Calculated properties

According to harmonic transition-state theory on optB88-vdW//rev-vdW-DF2, the reaction Al(CH3)2Cl2* + RuCl(CO)3* → Ru(CH3)Cl(CO)3* + Al(CH3)Cl2* on Al/Ru-terminated RuAl(110) (remark: the same calculation in rev-vdW-DF2 missed its lab check on barriers; the barrier may be far too high, as the path may not begin at the reactant's lowest pose; the path may not begin at the reactant's pose) has a log10 of the reverse reaction rate per site in s⁻¹ at unit coverages and 300 °C of -8.4.
According to ωB97M-V/SMD//B3LYP-D4, TS1 for aqueous acid hydrolysis of the Si-N bond in the silicon nitride cluster Si(NH₂)₂(OH)-NHSiH₃ with H₃O⁺ (4 further explicit waters, etchant at 1 mol/L, associative path; at this point: Si-O forms) has a Wiberg bond index of the Si–N bond to the leaving group of 0.78, an IAO charge on the central Si atom of 1.80 e, an IAO charge on the leaving N of -1.20 e and a Wiberg bond order of the Si–O bond being formed of 0.18.
At the r2SCAN meta-GGA level, Pd on Li's site in ferroelectric LiNbO3 [R3c] shows a Bader charge on Pd for defect charge state q = +3 of 1.52 e, a Bader charge on Pd for defect charge state q = +1 of 1.07 e and a Bader charge on Pd for defect charge state q = -1 of 0.33 e.
According to r2SCAN meta-GGA, an O atom (bonded to 4 Zn; 3.61 Å from the defect) at an O vacancy holding one H (charge +1; as H on metal; the missing O was bonded to 1 In, 1 Ga and 2 Zn; nearest metals Ga at 1.8 Å, Zn at 2.2 Å, In at 2.5 Å, Zn at 2.9 Å and Ga at 3.2 Å) in In-Ga-Zn oxide (amorphous, 1:1:2 metal atomic ratio) (remark: such values missed their lab check; a learned potential made the glass) has a nuclear quadrupole coupling constant C_Q of ¹⁷O of 3.12 MHz and an asymmetry parameter of the nuclear quadrupole interaction of 0.81.